Simulation summary

| compound | space group | system | theory | remark | result | lab value |
|---|---|---|---|---|---|---|
| Ta5NbSb2 | P-4m2 | - | LAK | - | V/N 19.1 Å^3/atom | - |
| tetragonal ordered Cd0.2Hg0.8S | I-4m2, tetragonal | - | DFT-PBEsol | - | lattice parameter a 4.154 Å; c-axis lattice parameter 29.24 Å | - |
| rhombohedral Hf2Zr2N3 (11-20) | R3m, rhombohedral | 6.4 Å film | PET-MAD-S 1.6 (machine-learned potential) | - | specific surface energy 2.45 J/m^2 | - |
| TaNb4N5 | P-6m2 | - | optB88-vdW | - | N(E) within ~0.4 eV of EF 0.149 states/eV per atom | - |
| In6Te2Se3S | Cm | sheet, 1 layer | r2SCAN+D3(BJ) | - | average nearest-neighbor distance ⟨dNN⟩ 2.650 Å; geometric thickness (center to center of the outermost atoms) 5.818 Å; lattice parameter a 4.097 Å; b-axis lattice constant 21.16 Å | - |
| SiO2 | P1 | - | DFT-PBEsol | - | lattice parameter a 4.930 Å; b-axis lattice constant 7.099 Å; c-axis lattice parameter 7.109 Å; density ρ 1.936 g/cm^3; average nearest-neighbor distance ⟨dNN⟩ 1.620 Å; average distance d_avg from Si to the 4 nearest atoms 1.625 Å | density = 2.281 g/cm³ (α-tridymite, triclinic (pseudo-orthorhombic)) |
| beta-Ga2O3 | C2/m | (100) surface, 6.0 Å film | DFT (LDA) | doubtful: it includes the strain energy of another functional's geometry | specific surface energy 0.85 J/m^2 | - |
| hexagonal ZnTe (11-20) | P63mc, hexagonal | 4.3 Å film | HSE06@PBE | - | ionization potential (IP) 6.16 eV | ZnTe (phase not stated): ionisation energy = 5.76 eV (photothreshold) |
| orthorhombic BaPbO3 | Imma, orthorhombic | neutral oxygen vacancy (VO) (5-fold site), 30-atom cell | DFT-PBEsol | - | largest displacement magnitude among host-lattice atoms 0.181 Å | - |
| cubic perovskite CsCaCl3 | - | calcium-site sodium (NaCa), 1 in 7 | vdW-DF-cx | - | calculated largest energy gap near the Fermi level 5.668 eV; calculated HOMO-LUMO gap 0.000 eV | - |
| monoclinic ordered Cd0.75Zn0.25Se | Pc, monoclinic | - | PET-OMat-S (machine-learned potential) | - | V/N 28.2 Å^3/atom | - |
| Au | - | (111) film, about 12 Å thick, with Pt for the outermost Au | DFT (LDA) | - | workfunction 6.24 eV | - |